Computed values

TiGeO4 (I-4m2, no. 119), -3.6% isotropic strain within the (110) plane / rigid-ion Morse (force field) (remark: without LO-TO splitting) / maximum zone-center phonon frequency (no LO-TO splitting) 880 cm-1
Sn3O2I2 (C2/m, no. 12) / r2SCAN+rVV10 (remark: without LO-TO splitting) / maximum zone-center phonon frequency (no LO-TO splitting) 451 cm-1
TiCu2Au2S4 (I-42m, no. 121) / HISS (remark: without LO-TO splitting) / maximum zone-center phonon frequency (no LO-TO splitting) 414 cm-1
CdMgSSe (P3m1, no. 156) / r²SCAN (remark: without LO-TO splitting) / maximum zone-center phonon frequency (no LO-TO splitting) 308 cm-1
CaPb2SnTe4 (P2/m) / SevenNet-l3i5 (machine-learned potential) (remark: without LO-TO splitting) / maximum zone-center phonon frequency (no LO-TO splitting) 139 cm-1
Zr3GeO8 (I-42m, no. 121), -2% isotropic strain within the (110) plane / GGA-PBEsol (remark: without LO-TO splitting) / maximum zone-center phonon frequency (no LO-TO splitting) 755 cm-1
AuIn2 (Fm-3m) / PBEsol+SOC (remark: without LO-TO splitting) / maximum zone-center phonon frequency (no LO-TO splitting) 122 cm-1
CrMgBa2O6 (I4/mmm, no. 139), using the Sr2MgCrO6 cell parameters / r²SCAN (remark: without LO-TO splitting) / maximum zone-center phonon frequency (no LO-TO splitting) 793 cm-1